With PBEsol, quasi-harmonic to first order, we obtain for AlSiSr (space group P-6m2) a mean linear thermal expansion at 300 K by PBEsol of 14.0 10⁻⁶/K, a mean linear thermal expansion from 300 to 1000 K by PBEsol of 14.9 10⁻⁶/K and a mean Grüneisen parameter at 300 K by PBEsol of 1.35.
With PBEsol, quasi-harmonic to first order, we obtain for TmZn2 (space group Imma) a mean linear thermal expansion at 300 K by PBEsol of 15.0 10⁻⁶/K, a mean linear thermal expansion from 300 to 1000 K by PBEsol of 15.4 10⁻⁶/K, a mean Grüneisen parameter at 300 K by PBEsol of 1.62 and a thermal pressure coefficient at 300 K by PBEsol of 3.56 MPa/K.